Calculated properties

formula & space group & case & functional & N↑ − N↓ summed over all C atoms [electrons] & N↑ − N↓ summed over all Si atoms [electrons] & N↑ − N↓ summed over all V atoms [electrons] \\
\hline
4H-CSi & P6$_{3}$mc, hexagonal & vanadium substituting for Si neighboring a C monovacancy, 4H polytype, 0 charge state, spin-1/2, both on h sites (C and Si), roughly Cs symmetry & HSE06 & -0.10 & -0.19 & 1.29 \\